We ran optPBE-vdW on a Ta-on-Al substitution (TaAl) in tetragonal Pt₂CuAl (P4/mmm) (substitution level 1/8) and found that its substitution energy is 0.9 eV. When the (010) surface of LaPTe (Pnma) (6.0 Å film) is calculated with optPBE-vdW, the vacuum work function is 4.3 eV. When orthorhombic ScFe₂GeC (Cmcm) is calculated with PBEsol (remark: doubtful: it relaxed to a cell whose proportions differ from the given one's by over 8%), the calculated electronic band gap is 0.0 eV. We ran r2SCAN on rhombohedral Ir₃S₂ (R32) and found that its average volume per atom is 16 A^3/atom. We ran PBEsol on Sn4BiTe5 (I4/m) and found that its average volume per atom is 31 A^3/atom. We ran LDA on a W-on-Sn substitution (WSn) in tetragonal Sn₆SiO₈ (I4̄m2) (substitution level 1/12) (remark: doubtful: the moment doesn't fit the electron count, so bands are partly filled on this k-mesh) and found that its net spin magnetisation per cell is 2.75 μ_B and its maximum atom-resolved spin moment is 1.888 μ_B. We ran PBEsol on neutral Cu in an interstitial position (Cuᵢ) in tetragonal RbMg₄Sb₃ (P4/mmm) (periodic cell with 32 atoms) and found that its largest displacement of a host atom is 0.027 Å. We ran r2SCAN on Sn substituting for Co in Co3Si (P63/mmc) (1 in 18) and found that its substitution energy is 2.0 eV. When the tetragonal Nb₂Co₂In (1 0 1) surface (P4/mbm) (4.2 Å slab) is calculated with PBEsol, the average DOS within approximately ±0.2 eV of the Fermi level is 0.924 states/eV per atom. When the trigonal Mg₂Sc₃Pd₄ (101̄0) surface (P3̄m1) (7.9 Å slab) is calculated with r2SCAN+SOC, the surface energy σ is 1.4 J m-2. We ran HISS on a Sc-on-Y substitution (ScY) in a sheet of Y₂CI₂ (substitution level 1/14) and found that its EA is 4.4 eV. When a neutral S vacancy (site 4 of 4) in WMo2VS8 (P-6m2) (36-atom cell) is calculated with r2SCAN+D3(BJ), the average DOS within approximately ±0.4 eV of the Fermi level is 0.138 states/eV per atom, the spin polarization ratio near the Fermi energy is -10.46 %, the net spin magnetisation per cell is 1.113 μ_B and the maximum atom-resolved spin moment is 0.318 μ_B. When the orthorhombic CrMoAs₂ (1 1 0) surface (Pmc2₁) (8.7 Å slab) is calculated with r2SCAN (remark: doubtful), the magnetic moment is 0.5 μB per atom. We ran PET-MAD-S 1.6 (machine-learned potential) on tetragonal Sr₃PbBa₂B₂N₆ (I4mm) and found that its average volume per atom is 19 A^3/atom. We ran SevenNet-0 (machine-learned potential) on the hexagonal Zr₂MoB₆ (101̄0) surface (P6/mmm) (9.3 Å slab) and found that its surface energy σ is 2.5 J m-2. When the orthorhombic Fe₅Co₆Al (0 0 1) surface (Immm) (17.9 Å slab) is calculated with r2SCAN, the surface energy σ is 2.9 J m-2. When the monoclinic AuAsTe (1 0 0) surface (C2/m) (11.8 Å slab) is calculated with LDA, the vacuum work function is 4.8 eV. When tetragonal Mg₈Bi (I4/mmm) is calculated with HSE06, the calculated electronic band gap is 0.0 eV. We ran SCAN0 on a neutral S-on-Sn antisite defect (SSn) in orthorhombic Ba₃SnS₄ (Pmm2) (periodic cell with 32 atoms) and found that its calculated largest gap near EF is 3.167 eV and its calculated energy separation between the highest filled and lowest empty states is 3.167 eV. When a neutral Co-on-Ru antisite defect (CoRu) (site 2 of 3) in tetragonal Ru₅CoAl₆ (P4/mmm) (periodic cell with 24 atoms) is calculated with HSE06, the average DOS within approximately ±0.4 eV of the Fermi level is 0.457 states/eV per atom. When the neutral P vacancy (VP) in tetragonal BaFeP (P4/nmm) (24-atom supercell, elemental reference states) is calculated with r2SCAN (remark: doubtful: the cell isn't fully relaxed), the formation energy is 2.9 eV. When monoclinic Y₂HfZrN₄ (P2/m) is calculated with TM (remark: doubtful), the average DOS within approximately ±0.4 eV of the Fermi level is 0.268 states/eV per atom. We ran PBEsol on a (001) film of AuBi (about 12 Å thick) and found that its average DOS within approximately ±0.2 eV of the Fermi level is 0.482 states/eV per atom. When a (100) film of Ca2AlF8 (about 13 Å thick (on the ordered crystal's own axes), with Mg for the outermost Ca) is calculated with SG4, the vacuum work function is 8.4 eV.